Computed values

grain-boundary diffusion of Si along the (11-23)[1-100] symmetric tilt boundary of hcp Ru was studied in RPBE (remark: the same calculation in r2SCAN missed its lab check), where its ΔE_sub of Si relative to the most stable Si state there equals 0.00 eV, its relative energy of the substitutional Si–vacancy pair on Ru sites, referenced to the most stable Si state there equals 1.21 eV and its ΔE_int for Si (interstitial or interstitialcy, relative to the most stable Si state there) equals 0.61 eV.